crystal; symmetry; theory; remark; result
CaMn8O16; Pc; r²SCAN+U, by a search for non-collinear orders; -; net moment with spins free to turn 0.00 μB per formula unit
AuGaO5Pd2; Pm; r2SCAN; -; volume 13 Å³ per atom
BiO5Ti2; P-1; r²SCAN+U+rVV10; -; volume 13 Å³ per atom
Cr2CuAs2; P3m1; r²SCAN+rVV10; -; formation energy -0.1 eV per atom
Cu2Mo2Te5; P21/c; r²SCAN+rVV10; -; formation energy -0.2 eV per atom
Fe4Si3Zn; Im-3m; PBEsol; -; "density 7.40 g/cm³; energy above competing phases 71 meV/atom; states at Fermi level 0.67 per eV per atom"
N4NaTaW; P21; r2SCAN; -; "density 7.25 g/cm³; energy above competing phases 48 meV/atom; cohesive energy 5.96 eV/atom"
Fr3ScF6; Fm-3m; r2SCAN; -; "density 5.87 g/cm³; energy above competing phases 10 meV/atom"
Bi2Te5V; P-1; r²SCAN+rVV10; the magnetic order is undecided; net magnetic moment 0.2 μB per atom
Ni2Be11; I-43m; r2SCAN; -; volume 8 Å³ per atom
ScIrTe; F-43m; r2SCAN; -; bulk modulus 133 GPa
SnTi3(210) surface; Pm-3n; r2SCAN; -; work function 4.0 eV